Computed values

WC run on ScZrTaO6(100) (P4_2nm, no. 102), 7.2 Å thick layer finished: theoretical direct band gap = 3.435 eV
HSE06 run on Cu2SiSSe2 (Cmc21) finished: theoretical direct band gap = 2.248 eV
HISS run on In8Te2Se3S3 (Cm, no. 8), free-standing 2D crystal, 1-layer finished: theoretical direct band gap = 2.281 eV, reciprocal of the direction-averaged inverse hole effective mass = 0.266 m0
HISS run on Mg2CdZnSe4 (Cm, no. 8) finished: theoretical direct band gap = 3.009 eV, reciprocal of the direction-averaged inverse hole effective mass = 0.462 m0
HSE06 run on KAg2SbSe4(100) (I-42m, no. 121), 17.5 Å thick layer (remark: doubtful: the cells may differ in a second way, such as a distortion that only some of them made, so their differences needn't come from the stated change) finished: theoretical direct band gap = 1.375 eV
HISS run on InGa4As2Sb3(100) (I-4m2, no. 119), 4.3 Å thick layer finished: theoretical direct band gap = 1.302 eV
HSE06 run on YbBr2 (Pnnm), (010) surface, 6.8 Å film (remark: 4f levels left out) finished: theoretical direct band gap = 5.741 eV
mBEEF run on SrLaAgSe3 (P21/m), (001) surface, 9.7 Å film finished: theoretical direct band gap = 1.805 eV
N12 run on Sr4CaTe5(110) (I4/mmm, no. 139), 9.8 Å thick layer finished: theoretical direct band gap = 1.836 eV
r²SCAN run on half-Heusler HfPtPb (F-43m), (110) surface, 4.5 Å film (remark: doubtful: the gap is so narrow that the bands may be crossed or inverted) finished: theoretical direct band gap = 0.212 eV
r²SCAN+SOC run on NbW2AlN4(11-20) (P3m1, no. 156), 4.5 Å thick layer (remark: doubtful: the gap is so narrow that the bands may be crossed or inverted) finished: theoretical direct band gap = 0.087 eV
HISS+SOC run on RbC (Pnma, no. 62) finished: theoretical direct band gap = 5.516 eV